Computed values

According to r²SCAN, yttrium scandium indium nitride (YSc2In2N5) (space group Imm2, no. 44) (+1% biaxial strain parallel to (001)) has a length of lattice vector a of 3.318 angstrom, a length of lattice vector b of 4.727 angstrom, a unit cell dimension c of 16.26 angstrom, a density ρ of 6.231 g/cm3, an avg. NN distance r_NN of 2.293 angstrom and a shortest bond length from Sc to its first coordination sphere of 2.269 angstrom.
At the TPSS level, rubidium potassium aluminum fluoride (Rb2KAlF6) (space group Fm-3m, no. 225) shows a volume per atom of 17 Å³ per atom.
At the rSCAN level, ordered Hf0.6Zr0.4O2 (space group I4/mmm, no. 139) shows a calculated band gap E_g of 4.0 eV.
At the PBE level, hafnium zirconium oxide (HfZr2O6) (space group P-3m1, no. 164) (at a pressure of 2 GPa) shows an electron band mass of 0.91 m_e.
At the MACE-MPA-0 (machine-learned potential) level, H3AlO3 (space group P212121) (-1% biaxial strain in the (001) plane) shows an elastic strain energy of 1.135 meV/atom and an average in-plane normal stress (+ tensile, − compressive) of -2.685 GPa.
According to PET-MAD-S 1.6+D3(BJ) (machine-learned potential), ordered In0.25Ga0.75Se0.75S0.25 (space group P3m1, no. 156) (+4.5% [1-100] uniaxial strain) has a volume per atom of 25 Å³ per atom.
At the MACE-MPA-0 (machine-learned potential) level, Ag2PbGeSe4 (space group I-4, no. 82) (uniaxial ε_[110] = +2%, ε_⊥ = 0) shows an elastic strain energy of 1.565 meV/atom and a uniaxial stress (tension positive) of 0.822 GPa.
At the vdW-DF2 level, magnesium calcium oxide (MgCaO2) (space group P3m1, no. 156) (remark: doubtful: it includes the strain energy of another functional's geometry) shows a formation energy from the elements of -3.1 eV/atom.
At the PET-OMat-S (machine-learned potential) level, titanium niobium vanadium silicide (Ti2NbVSi4) (space group Pmm2, no. 25) (remark: without LO-TO splitting) shows a highest Γ-point phonon frequency of 397 cm-1.
Experimentally, BN (P63/mmc) has a formation enthalpy of -60.7 kcal/mol (hexagonal, 298 K, combustion calorimetry). According to PET-OMAD-S (machine-learned potential), h-BN (space group P63/mmc) (remark: doubtful: it includes the strain energy of another functional's geometry) has a formation energy from the elements of -1.4 eV/atom.
At the PBEsol level, lead titanium tin oxide (Pb3Ti2SnO9) (space group Pm, no. 6) (+1% biaxial strain parallel to (001)) shows a volume per atom of 13 Å³ per atom.
At the PBE level, a two-dimensional (2D) nanosheet of BiSb3S3Te3 (biaxial in-plane strain ε = +1.5%) (remark: doubtful) shows a hole conductivity effective mass (directional harmonic mean) of 0.503 m_e.